Task: estimate the r2SCAN+SOC result for Na3VO4 (I-42m) (on the lattice of Ag3VO4) (remark: doubtful).
Answer: orientationally averaged effective hole mass (harmonic average) 5.578 m0

Task: estimate the WC result for a two-dimensional crystal of ordered HfS₁.₅Se₀.₅.
Answer: orientationally averaged effective hole mass (harmonic average) 0.213 m0

Task: estimate the GGA-PBEsol result for ordered Mg₀.₅Zn₀.₅Se (Pmn2₁).
Answer: orientationally averaged effective hole mass (harmonic average) 0.366 m0, shear modulus (VRH average) 19.85 GPa and Hill-averaged Young's modulus 53.22 GPa

Task: estimate the GGA-PBEsol result for Zn₂MgBe₂O₅ (Cm) (+3% equibiaxial strain in (001)) (remark: doubtful).
Answer: orientationally averaged effective hole mass (harmonic average) 2.109 m0

Task: estimate the GGA-PBE result for ordered WS₁.₅Te₀.₅ (Pmc2₁).
Answer: orientationally averaged effective hole mass (harmonic average) 0.802 m0

Q: What does GGA-PBE give for W2MoO9 (Cmmm) (+2% uniaxial strain along [010]) (remark: doubtful: the gap is so narrow that the bands may be inverted)?
A: The orientationally averaged effective hole mass (harmonic average) is 1.905 m0.

Task: estimate the GGA-PBE result for β-silver orthovanadate.
Answer: orientationally averaged effective hole mass (harmonic average) 1.500 m0

Q: What does r2SCAN+rVV10 give for Zr2SbAs3S12 (Pm) (remark: doubtful)?
A: The orientationally averaged effective hole mass (harmonic average) is 1.329 m0.

Q: What does GLLB-SC give for ordered Sn₀.₁₂₅Ge₀.₈₇₅Se (Cm) (+0.8% equibiaxial strain in (001))?
A: The orientationally averaged effective hole mass (harmonic average) is 1.351 m0.

Q: What does r²SCAN give for KCaCO3F (P-6m2) (remark: doubtful)?
A: The orientationally averaged effective hole mass (harmonic average) is 1.529 m0.

Q: What does revPBE give for GeZr₂O₆ (Immm) (constrained to the HfZr₂O₆ lattice) (remark: doubtful)?
A: The orientationally averaged effective hole mass (harmonic average) is 0.877 m0.

Q: What does GGA-PBE give for Zn₅CdS₃Se₃ (P3m1) (under +1.5% shear between [11̄00] and [112̄0])?
A: The orientationally averaged effective hole mass (harmonic average) is 0.337 m0, the strain energy Es is 0.477 meV atom⁻¹ and the shear stress is 0.450 GPa.